{"compound": "the second intermediate in the aqueous cleavage of the Ga-N bond of GaF2(H2O)-NHGa(OH)2(H2O) (a cluster model of GaN) by HF2⁻", "system": "3 further explicit waters, etchant at 1 mol/L, a path on which the metal first binds the new group; at this point: with the bond whole and a new group other than water on the metal", "method": "B3LYP-D4/C-PCM", "r(Ga–N_leaving) [Å]": 1.992}
{"compound": "ferroelectric orthorhombic hafnia", "system": "W substituting for Hf, charge -1, spin 3/2, about C1 symmetry, nucleus: Hf with 7 O at 2.05 to 2.27 Å, 3.4 Å from the atom with the most spin", "method": "hybrid DFT (HSE06)", "remark": "the electron may be partly the host's own", "net spin within the atom's Voronoi cell [electrons]": 0.010, "Ns↑ − Ns↓ in the atom's PAW sphere [electrons]": 0.001, "d-projected spin magnetization within the atom's PAW sphere [electrons]": 0.009}
{"compound": "B3 aluminum arsenide", "system": "complex formed by an As vacancy and H at an interstitial site, charge -1, Cs symmetry, local vibrational mode: the 2nd highest of 5, a bend or wag of H across its bonds to Al and Al", "method": "PBEsol at r²SCAN's lattice", "harmonic wavenumber for a supercell of 64 lattice sites with single-k-point sampling [cm^-1]": 434}
{"compound": "wurtzite aluminum nitride", "space_group": "P63mc", "system": "Ta substituting for Al, net charge +1, electron spin 1/2, roughly Cs local symmetry", "method": "DD-PBE0 on HSE06 geometries", "total spin-up minus spin-down population of the Al atoms [electrons]": 0.11, "total spin-up minus spin-down population of the N atoms [electrons]": 0.22, "total spin-up minus spin-down population of the Ta atoms [electrons]": 0.67}
{"compound": "thermal ALD process for HfN with HfCl4 as the first precursor and (CH3)3CNH2 as the second reactant on Hf- and N-co-terminated HfN(100)", "system": "doses: 10 Pa for 2 s then 100 Pa for 10 s, with 5 s purges", "method": "a mean-field microkinetic model on optB88-vdW//rev-vdW-DF2 (worse than guessing on published processes)", "remark": "this model missed its lab check; the model lacks some of a nitride's states, so a lack of growth may be false; no growth of HfN; that may be false, as this functional puts deposition too far uphill", "net Hf GPC at 400 °C [atoms/nm²]": 0.00, "net N GPC at 400 °C [atoms/nm²]": 0.00}
{"compound": "β-Si3N4(0001), surface coverage 6.0 NH2 nm⁻² and 6.0 NH nm⁻²", "system": "reaction N-H* + SiCl4 → N-SiCl3* + HCl (first ligand exchange), 1.50 nm² slab cell", "method": "transition-state theory on RPBE//r²SCAN+rVV10", "remark": "r2SCAN+rVV10 missed its lab check on barriers; a lower path may exist; this method's largest rise lies between other states", "log rate (base 10, s⁻¹ per free site) with the gas at 1 Torr as the initial state, at 100 °C": -10.2, "log rate (base 10, s⁻¹ per free site) with the gas at 1 Torr as the initial state, at 200 °C": -7.8, "log rate (base 10, s⁻¹ per free site) with the gas at 1 Torr as the initial state, at 300 °C": -6.3, "log rate (base 10, s⁻¹ per free site) with the gas at 1 Torr as the initial state, at 400 °C": -5.2}
{"compound": "near-interface C_O plus H in an a-HfO2/a-In3GaZn2O8 stack", "system": "depth in a-In3GaZn2O8 = 2.5 Å, relative to interface 1", "method": "DFT (r2SCAN)", "remark": "one site in one model; one charge is only metastable; the passivant doesn't stay bonded at the defect; includes a wider rearrangement of the stack; its depth differs with its charge; the same calculation in HSE06 missed its lab check", "Fermi level above the amorphous In3GaZn2O8 VBM at which charge states +5 and +4 have equal formation energy [eV]": 3.44, "Fermi level above the amorphous In3GaZn2O8 VBM at which charge states +3 and +2 have equal formation energy [eV]": 2.41}
{"compound": "the gas-phase dissociative electron attachment e⁻ + Sc(iPr)Cl2 → Sc(iPr)Cl + Cl⁻", "method": "r²SCAN-D4//ωB97X-D3(BJ)", "remark": "not checked against measurements", "Eth (thermochemical, 0 K) [eV]": 1.83}
{"compound": "H3PO4-promoted Si–N hydrolysis of SiH2(NH2)-NHSiH3 (H-rich nitride/polysilazane cluster model) in water", "system": "3 extra explicit H2O, [etchant] = 1 M, associative alternative to the lowest pathway found", "method": "ωB97M-V/C-PCM//B3LYP-D4", "remark": "this method missed its lab check; rough, as a constrained structure stands in for a saddle; ωB97M-V's Si-N barriers are far below those from measured etch rates", "Gibbs free energy barrier at 25 °C (largest rise from the reactants or any preceding minimum) [kJ mol⁻¹]": 31.1}
{"compound": "diamond cubic silicon", "space_group": "Fd-3m", "system": "complex formed by a substitutional S dopant and a substitutional S dopant, charge +1, spin 1/2, about D3d symmetry, nucleus: Si with 4 Si at 2.35 to 2.36 Å, 3.86 Å from the atom with the most spin, mean of 6 alike", "method": "PBEsol on HSE06 geometries", "remark": "probably depends on the cell's size; sensitive to the k-mesh", "net spin within the atom's Voronoi cell [electrons]": 0.006}
{"compound": "zinc-blende gallium(III) arsenide", "system": "complex formed by an As-on-Ga antisite defect and S substituting for As, charge +1, C3v symmetry, local vibrational mode: the only one, 2-fold degenerate", "method": "DFT (r2SCAN)", "mode kinetic energy fraction on the defect S": 0.77, "maximum kinetic energy distribution (KED) fraction among the 3 gallium atoms 2.35 Å from the defect's sulfur": 0.06, "2nd highest kinetic energy distribution (KED) fraction among the 3 gallium atoms 2.35 Å from the defect's sulfur": 0.06, "kinetic energy fraction of the mode localised on the 3rd largest contributor of the 3 Ga neighbours at 2.35 Å from the defect S": 0.05}
{"compound": "diamond-cubic germanium", "system": "Sb–vacancy pair (E center), at the measured lattice, charge -2, spin 1/2, about Cs symmetry, nucleus: Ge with 4 Ge at 2.46 to 2.53 Å, 2.53 Å from the atom with the most spin, mean of 2 alike", "method": "hybrid DFT (HSE06)", "remark": "probably depends on the cell's size", "net spin within the atom's Voronoi cell [electrons]": 0.064, "Ns↑ − Ns↓ in the atom's PAW sphere [electrons]": 0.007, "p-orbital spin population in the atom's PAW sphere [electrons]": 0.030, "d-projected spin magnetization within the atom's PAW sphere [electrons]": 0.002}
{"compound": "Ru(0001)-(1×1)-H with H in all fcc hollows", "system": "C atom (in a molecule with no bond to the surface; bonded to H, 2 C and Hf; one of 5 alike) of intact adsorbed HfCp(NMe2)3, surface coverage 0.99 nm⁻²", "method": "RPBE ΔSCF on r²SCAN+rVV10 geometries", "remark": "not checked against measurements; at best metastable, as a reacted form is lower; the hole is probably overscreened in this small cell; a charge-transfer final state, so the main line may lie higher", "core-level C 1s binding-energy shift (relative to C bonded to H, 2 C and Hf in gaseous HfCp(NMe2)3, after adding the adsorbate-free surface's work function) [eV]": -0.37}
{"compound": "H-covered 4H-SiC(0001) with one adatom bound to each topmost Si", "system": "etch step (*C)3SiH + H2O2(g) → (*C)2SiH(OH) + *C(OH) (H2O2 breaking the Si-C back bond), periodic slab with a lateral area of 0.98 nm²", "method": "RPBE//r²SCAN+rVV10", "remark": "not checked against measurements; on the hexagonally stacked one of this polytype's two terraces; other bonds change too", "product energy relative to the separated reactants [eV]": 0.88}
{"compound": "amorphous InGaZnO4 with a surface OH density of 6.9 nm⁻²", "system": "band of the bend of OH bonded to two Zn (the lower in wavenumber of 2 such; one mode per cell) at the reacting site after the step O-H* + O-SiH2(NEt2)* → (O)2SiH2* + HNEt2 (earlier: SiH2(NEt2)2 binds at O-H and loses NEt2 as HNEt2), lateral cell size 1.2 nm²", "method": "r²SCAN+rVV10", "remark": "such values missed their lab check in r2SCAN+rVV10; one small patch, and a learned potential made the glass; the product may have lower forms", "harmonic wavenumber [cm^-1]": 599, "harmonic band position after H → D exchange [cm^-1]": 441}
{"compound": "hexagonal TaN (tantalum mononitride)", "space_group": "P-6m2", "system": "mode I cleavage on (01-12), WC-type structure, cut between atomic planes 0.42 Å apart, with N outermost on one side and Ta on the other, reconstructed in a cell of 2.94 × 11.69 Å", "method": "DFT (r2SCAN)", "remark": "not checked against measurements; r2SCAN probably overstates the clean faces' magnetism", "relaxed cleavage energy (sum over both faces, most stable structure found in r2SCAN) [J m⁻²]": 6.45}
{"compound": "amorphous In-Ga-Zn-O (In:Ga:Zn = 3:1:2)", "system": "O atom (neighbours Ga at 1.94 Å (which has 4 O), In at 2.22 Å (5 O), In at 2.22 Å (5 O), In at 2.30 Å (6 O); 1.67 Å from the defect) at an O vacancy (charge +2; the missing O was bonded to 2 In, 1 Ga and 1 Zn; nearest metals In at 2.0 Å, Ga at 2.1 Å, In at 2.6 Å, Zn at 2.8 Å and Zn at 3.2 Å)", "method": "LAK with a full core hole on r²SCAN geometries", "remark": "such values missed their lab check; a learned potential made the glass; includes a lasting rearrangement of the glass", "ΔE_onset (O K-edge XAS, relative to the same atom without the defect) [eV]": 0.32, "O K-edge NEXAFS centroid shift referenced to the same atom without the defect [eV]": -0.52}
{"compound": "GaN(10-10) terminated by one NH2 per top Ga and one H per top N, loaded with 4.1 HF/nm²", "system": "lateral cell area of 0.99 nm²", "method": "rev-vdW-DF2//r²SCAN+rVV10", "change in vacuum level on surface modification, aligned to the potential in the slab interior [eV]": -0.20}
{"compound": "SiO2(101) (α-cristobalite, 4.9 single silanols/nm²)", "system": "band of the antisymmetric C-H stretch of CH3 bonded to N (the higher in wavenumber of 2 such; 5 modes per cell) at the reacting site after the step Mg-O-H* + Hf(NMe2)4 → Mg-O-Hf(NMe2)3* + HNMe2 (earlier: MgCp2 binds at O-H and loses Cp as CpH, then H2O replaces the grafted group's Cp with OH, releasing CpH), lateral cell size 1.6 nm²", "method": "rev-vdW-DF2", "remark": "the product may have lower forms", "average length of the bonds undergoing the stretching vibration [Å]": 1.103}
{"compound": "reaction AlH2(Cp)* → AlH(Cp)* + H* on Al-terminated Ni2Al3(10-11)", "method": "harmonic transition-state theory on rev-vdW-DF2", "remark": "this method missed its lab check on barriers", "lg(k_rev/s⁻¹) at 300 °C, site-normalised, unit coverages": 8.6, "log10 of the reactive sticking probability at 300 °C": 0.0}
{"compound": "cubic PbSe (lead(II) selenide)", "space_group": "Fm-3m", "system": "mode I cleavage on (110), cleaved between atomic layers 2.18 Å apart, each surface terminated by both Pb and Se", "method": "DFT (r2SCAN)", "unrelaxed separation energy at an opening displacement of 0.15 Å [J m⁻²]": 0.026, "unrelaxed separation energy at an opening displacement of 0.3 Å [J m⁻²]": 0.090, "unrelaxed separation energy at an opening displacement of 0.45 Å [J m⁻²]": 0.177, "unrelaxed separation energy at an opening displacement of 0.6 Å [J m⁻²]": 0.275, "unrelaxed separation energy at an opening displacement of 0.65 Å [J m⁻²]": 0.308, "unrelaxed separation energy at an opening displacement of 0.8 Å [J m⁻²]": 0.407}
{"compound": "orthorhombic ZrSi2 (zirconium disilicide)", "space_group": "Cmcm", "system": "Fe at an interstitial site", "method": "RPBE on r²SCAN geometries", "remark": "not checked against measurements", "dissolution energy of Fe, referenced to bulk Fe [eV]": -0.93}
{"compound": "HfZrO4", "space_group": "Pc", "system": "Al on Hf's site next to F on O's site, polar orthorhombic phase, Hf and Zr in alternate (001) planes, charge -1, spin 1/2, on the O site with 2 Hf and 1 Zr at a mean 2.11 Å, about C1 symmetry, nucleus: Hf with 7 O at 2.06 to 2.33 Å, 3.26 Å from the atom with the most spin", "method": "PBEsol on HSE06 geometries", "remark": "hardly checked against measurements for such a metal; the isotropic part lacks core polarization", "¹⁷⁷Hf isotropic hyperfine parameter a_iso [MHz]": -2.69, "axial part (A∥ − A_iso)/2 of the ¹⁷⁷Hf hyperfine tensor [MHz]": 2.54}
{"compound": "lone Ni adatom on 1.5% biaxially compressed Rh(111)", "method": "DFT (PBEsol)", "remark": "the same calculation in r2SCAN+rVV10 missed its lab check on metal adatoms; functionals disagree on its spin", "E_ads (vs. isolated atom, negative = bound) [eV]": -4.288}